First-principles data

At the PBE0@PBE level, NaLi7O4 in R-3m shows a calculated minimum direct band gap of 4.646 eV.
According to DFT (PBEsol), Mg<sub>3</sub>SeTe<sub>2</sub> in Imm2 (-1.5% strain applied along the [100] axis) has a cell volume per atom of 31 Å³ per atom.
According to HSE06@PBE, GeBi2Sb2Te7 in P3m1 (+0.5% biaxial strain in the (0001) plane) (remark: doubtful: the step to a band edge, which was taken from another method's bands, may not hold here) has a calculated energy band gap of 0.4 eV.
At the DFT (PBE) level, Fe6ZnGa in P2/m shows a cell volume per atom of 12 Å³ per atom.
At the DFT (PBEsol) level, SrCaGa2H2F8 in I4/mmm (+2% biaxial strain in the (100) plane, other dimensions held) (remark: doubtful) shows a conduction-band effective mass of 2.67 mₑ.
At the HSE06@PBE level, a sheet of InS (-1% biaxial strain in its plane) shows a calculated energy band gap of 2.7 eV.
According to r2SCAN meta-GGA, AgAl<sub>4</sub> in P-6m2 has a mean density of states in a window of roughly ±0.2 eV centred on E<sub>F</sub> of 0.345 states/eV per atom.
At the AM05+SOC level, rock salt lutetium monosulfide in Fm-3m (-3% (110) biaxial strain) (remark: doubtful: the k-mesh, or the interpolation on it, may be too coarse) shows a mean density of states in a window of roughly ±0.2 eV centred on E<sub>F</sub> of 0.373 states/eV per atom and a ⟨v<sub>F</sub>⟩ of 9.829 10⁵ m/s.
According to DFT (PBE), Mo<sub>6</sub>IrPt in Pm-3 (shear strain of +3.38% between the [110] and [001] directions) has a mean density of states in a window of roughly ±0.2 eV centred on E<sub>F</sub> of 1.254 states/eV per atom, an energy difference ΔE with respect to the unstrained lattice of 2.777 meV/atom and a shear stress component of 1.737 GPa.
At the DFT (PBEsol) level, ZrTiNb2N4 in R3m (+1% biaxial strain in the (0001) plane) shows a mean density of states in a window of roughly ±0.2 eV centred on E<sub>F</sub> of 0.392 states/eV per atom, an energy difference ΔE with respect to the unstrained lattice of 2.913 meV/atom and an average in-plane stress (tensile positive) of 4.578 GPa.
At the DFT (PBEsol) level, LiRhIn<sub>2</sub> in Fm-3m shows a lowest zone-centre optic mode frequency (negative when imaginary) of 141.5 1/cm.
At the DFT (PBEsol) level, alpha-Ta5Si3 in I4/mcm (+1% biaxial strain in the (110) plane) shows a mean density of states in a window of roughly ±0.4 eV centred on E<sub>F</sub> of 0.371 states/eV per atom, an energy difference ΔE with respect to the unstrained lattice of 3.981 meV/atom and an average in-plane stress (tensile positive) of 4.182 GPa.
At the DFT (PBE) level, δ-molybdenum mononitride in P6<sub>3</sub>mc (-1.5% (0001) biaxial strain) shows a length of lattice vector a of 5.667 Å, a c-axis lattice parameter of 5.712 Å, a ρ<sub>calc</sub> of 9.195 g/cm3, an avg. NN distance r<sub>NN</sub> of 2.142 Å, a minimum distance from N to its nearest neighbors of 2.124 Å and a longest N–neighbour distance in the first coordination sphere of 2.220 Å. In the lab, unstrained MoN (hexagonal) shows a density of 9.18 g/cm³ (theoretical (full) density). In the lab, unstrained MoN (hexagonal, N superlattice, P63mc) shows a = 5.725, c = 5.608 Å.
According to r2SCAN meta-GGA, Cd<sub>3</sub>Sn<sub>5</sub>O<sub>8</sub> in Imm2 has a conduction-band effective mass of 1.35 mₑ.
At the GFN1-xTB (tight binding) level, anti-CdI2-type dititanium oxide shows a mean density of states in a window of roughly ±0.2 eV centred on E<sub>F</sub> of 2.029 states/eV per atom and a ⟨v<sub>F</sub>⟩ of 0.804 10⁵ m/s.
At the DFT (PBEsol) level, C49 hafnium digermanide shows a mean density of states in a window of roughly ±0.2 eV centred on E<sub>F</sub> of 0.269 states/eV per atom.
According to DFT (PBE), hexagonal BTO (-1% strain applied along the [1-100] axis) has a calculated energy band gap of 1.9 eV. As measured, BaTiO3 (perovskite) has a band gap of 3.2 eV (approximate, undoped).
According to DFT (PBE), Ti<sub>3</sub>VSi<sub>2</sub>Ge<sub>2</sub> in Pmmm (-0.8% (001) biaxial strain) has a cell volume per atom of 15 Å³ per atom.
At the r2SCAN meta-GGA level, ordered SnSe<sub>1.25</sub>S<sub>0.75</sub> in Cm (-2% (010) biaxial strain) shows a longest S–neighbour distance in the first coordination sphere of 2.610 Å and an ε<sub>zz</sub> (z normal to the (010) plane) of 1.121 %.
According to SevenNet-l3i5 (machine-learned potential), Ba2CuTe3 in P-6 (remark: without LO-TO splitting) has a highest-frequency Γ mode without LO–TO splitting of 199 1/cm.
At the HSE06@PBE level, a sheet of ZrSnN2Cl2 shows a VBM depth below vacuum of 7.8 eV.
According to DFT (PBEsol), ordered CsGeBr<sub>1.5</sub>I<sub>1.5</sub> in Cm has a conduction-band effective mass of 0.11 mₑ.
According to r2SCAN meta-GGA, ZrTa<sub>3</sub>Si<sub>2</sub> in Pmc2<sub>1</sub> (under biaxial strain of +3% in the (001) plane, other dimensions fixed) has a mean density of states in a window of roughly ±0.4 eV centred on E<sub>F</sub> of 0.566 states/eV per atom.
At the PET-OMat-S (machine-learned potential) level, CaMnSO<sub>2</sub> in P4/mmm shows an elastic-constant Debye temperature T<sub>D</sub> of 469.6 K.